Computed values

When the gas-phase reaction B(OtBu)3 + H2S → B(OtBu)2(SH) + tBuOH is calculated with CCSD(T)//PBE0-D3(BJ) (remark: not checked against measurements; the barrier from the reactants' complex may be much higher), the activation enthalpy at 298 K (one step, from separated reactants) is 122.6 kJ/mol.

When the gas-phase reaction TaCl5 + H2S → TaCl4(SH) + HCl is calculated with ωB97M(2)//PBE0-D3(BJ) (remark: not checked against measurements; the barrier from the reactants' complex may be much higher), the activation enthalpy at 298 K (one step, from separated reactants) is 25.6 kJ/mol.

When the gas-phase reaction Ag(Me-amd) + H2O → Ag(OH) + HMe-amd (Me-amd: N,N'-dimethylacetamidinato) is calculated with ωB97M(2)//PBE0-D3(BJ) (remark: not checked against measurements; the saddle lies below the separated products; the reactants first form a complex; the barrier from the reactants' complex may be much higher), the activation enthalpy at 298 K (one step, from separated reactants) is -63.5 kJ/mol.

When the gas-phase reaction Mo(iPrCp)2H2 + NH3 → Mo(iPrCp)H2(NH2) + iPrCpH is calculated with r2SCAN-D4//PBE0-D3(BJ) (remark: not checked against measurements; the saddle lies below the separated products; the functionals disagree widely; the barrier from the reactants' complex may be much higher), the activation enthalpy at 298 K (one step, from separated reactants) is 165.8 kJ/mol.

We ran ωB97M-V//PBE0-D3(BJ) on the gas-phase reaction Ge(dmap)2 + H2O → Ge(OH)(dmap) + Hdmap (dmap: 1-dimethylamino-2-propoxo) (remark: not checked against measurements; the barrier from the reactants' complex may be much higher) and found that its activation enthalpy at 298 K (one step, from separated reactants) is 56.1 kJ/mol, its Gibbs energy of activation at 298 K and 1 bar (one step, from separated reactants) is 100 kJ/mol, its Gibbs energy of activation at 500 K and 1 bar (one step, from separated reactants) is 133 kJ/mol and its Gibbs energy of activation at 700 K and 1 bar (one step, from separated reactants) is 165 kJ/mol.

We ran ωB97M-V//PBE0-D3(BJ) on the gas-phase reaction ZnMe(NHiPr) → ZnMe(NH2) + propene (remark: not checked against measurements) and found that its activation enthalpy at 298 K (one step) is 265.6 kJ/mol, its Gibbs energy of activation at 298 K and 1 bar (one step) is 269 kJ/mol, its Gibbs energy of activation at 500 K and 1 bar (one step) is 272 kJ/mol and its Gibbs energy of activation at 700 K and 1 bar (one step) is 274 kJ/mol.

When the gas-phase abstraction Pt(MeCp)(CH3)3 + OH → Pt(cyclo[C(CH2)CHCHCHCH])(CH3)3 + H2O is calculated with PBE0-D3(BJ)//ωB97X-D3(BJ) (remark: the same calculation in ωB97M-V missed its lab check on activation energies), the activation enthalpy at 298 K (from separated reactants, doublet path) is -18.4 kJ/mol.

We ran r2SCAN-D4//PBE0-D3(BJ) on the gas-phase reaction Mo(OEt)6 + NH3 → Mo(NH2)(OEt)5 + EtOH (remark: not checked against measurements; the barrier from the reactants' complex may be much higher) and found that its activation enthalpy at 298 K (one step, from separated reactants) is 87.9 kJ/mol.

When the gas-phase abstraction Ru(cymene)(chd) + H → Ru(cyclo[C(CH(CH2)(CH3))CHCHC(CH3)CHCH])(chd) + H2 (chd: 1,3-cyclohexadiene, cymene: p-cymene) is calculated with ωB97M-V//ωB97X-D3(BJ) (remark: this method missed its lab check on activation energies), the activation enthalpy at 298 K (from separated reactants, doublet path) is 38.6 kJ/mol.

We ran r2SCAN-D4//ωB97X-D3(BJ) on the gas-phase reaction Al(CH3CH(CH3)O)(CH3)2 + cyclo[NHSiH2NHSiH2] → Al(NHSiH2NHSiH2CH3)(CH3CH(CH3)O)(CH3) (second reactant: a molecular model of a silazane ring of two Si; surface modeled: silicon nitride) (remark: not checked against measurements; a structure keeps a stray imaginary mode) and found that its activation enthalpy at 298 K (from separated reactants, singlet path) is -35.7 kJ/mol.

When the protolytic elimination of HF from MoF6 + H2O2 to form Mo(OOH)F5 in the gas phase is calculated with r2SCAN-D4//ωB97X-D3(BJ) (remark: the same calculation in ωB97M-V missed its lab check on activation energies), the activation enthalpy at 298 K (from separated reactants, singlet path) is 30.2 kJ/mol.

We ran ωB97M-V//PBE0-D3(BJ) on the gas-phase reaction Se(NHtBu)2 → Se(NH2)(NHtBu) + Me2C=CH2 (remark: not checked against measurements) and found that its activation enthalpy at 298 K (one step) is 288.8 kJ/mol, its Gibbs energy of activation at 298 K and 1 bar (one step) is 287 kJ/mol, its Gibbs energy of activation at 500 K and 1 bar (one step) is 286 kJ/mol and its Gibbs energy of activation at 700 K and 1 bar (one step) is 284 kJ/mol.

When the gas-phase protolysis SiHCl3 + (CH3)3CNH2 → SiCl3NHC(CH3)3 + H2 is calculated with ωB97M-V//ωB97X-D3(BJ) (remark: this method missed its lab check on activation energies), the activation enthalpy at 298 K (from separated reactants, singlet path) is 139.4 kJ/mol.

When the gas-phase oxidative addition Ir(C2H4)Cp + CH3OH → IrH(C2H4)(CH3O)Cp is calculated with ωB97M-V//ωB97X-D3(BJ) (remark: this method missed its lab check on activation energies), the activation enthalpy at 298 K (from separated reactants, singlet path) is -9.1 kJ/mol.

We ran PBE0-D3(BJ)//ωB97X-D3(BJ) on the protolytic elimination of CH3CHCH2 from Ir(CH2CHCH2)(CO)3 + HI to form IrI(CO)3 in the gas phase (remark: the same calculation in ωB97M-V missed its lab check on activation energies; part of the path wasn't followed, so the barrier may be higher) and found that its activation enthalpy at 298 K (from separated reactants, singlet path) is 8.5 kJ/mol.

When the gas-phase reaction Zr(NMe2)3(NEt2) → Zr(NHEt)(NMe2)3 + C2H4 is calculated with CCSD(T)//PBE0-D3(BJ) (remark: not checked against measurements), the activation enthalpy at 298 K (one step) is 269.7 kJ/mol.

We ran ωB97M(2)//PBE0-D3(BJ) on the gas-phase reaction SiMe3(NC4H8) + NH3 → SiMe3(NH2) + pyrrolidine (NC4H8: pyrrolidino) (remark: not checked against measurements; the barrier from the reactants' complex may be much higher) and found that its activation enthalpy at 298 K (one step, from separated reactants) is 133.5 kJ/mol.

When the gas-phase reaction InH2(CF3) → InH + CHF3 is calculated with r2SCAN-D4//PBE0-D3(BJ) (remark: not checked against measurements), the activation enthalpy at 298 K (one step) is 193.0 kJ/mol.

We ran PBE0-D3(BJ) on the gas-phase reaction Ge(OiPr)4 + NH3 → Ge(NH2)(OiPr)3 + iPrOH (remark: not checked against measurements; the barrier from the reactants' complex may be much higher) and found that its activation enthalpy at 298 K (one step, from separated reactants) is 64.5 kJ/mol and its activation entropy at 298 K and 1 bar (one step, from separated reactants) is -166 J/(mol K).

When the protolytic elimination of CH4 from B(CH3)3 + HCl to form BCl(CH3)2 in the gas phase is calculated with PBE0-D3(BJ)//ωB97X-D3(BJ) (remark: the same calculation in ωB97M-V missed its lab check on activation energies), the activation enthalpy at 298 K (from separated reactants, singlet path) is 57.9 kJ/mol.

We ran PBE0-D3(BJ)//ωB97X-D3(BJ) on Nb((CH3)3CN)(N(CH3)2)3 + H2O → Nb((CH3)3CNH)(N(CH3)2)3(OH) (addition, gas phase) (remark: not checked against measurements) and found that its activation enthalpy at 298 K (from separated reactants, singlet path) is 23.6 kJ/mol.

When MoOCl4 + Zn(C2H5)2 → MoO(C2H5)Cl3 + Zn(C2H5)Cl (gas-phase ligand exchange) is calculated with PW6B95-D3(BJ)//ωB97X-D3(BJ) (ωB97X-V for some structures) (remark: not checked against measurements), the activation enthalpy at 298 K (from separated reactants, singlet path) is -31.0 kJ/mol.

When the gas-phase reaction Ti(OMe)3(OEt) → Ti(OH)(OMe)3 + C2H4 is calculated with PBE0-D3(BJ) (remark: not checked against measurements), the activation enthalpy at 298 K (one step) is 262.2 kJ/mol and the activation entropy at 298 K and 1 bar (one step) is 9 J/(mol K).

When the oxidative addition reaction RhCl(CO)2 + CH3CH2I → Rh(C2H5)ClI(CO)2 in the gas phase is calculated with PW6B95-D3(BJ)//ωB97X-D3(BJ) (remark: the same calculation in ωB97M-V missed its lab check on activation energies; backside and radical paths weren't searched), the activation enthalpy at 298 K (from separated reactants, singlet path) is 2.4 kJ/mol.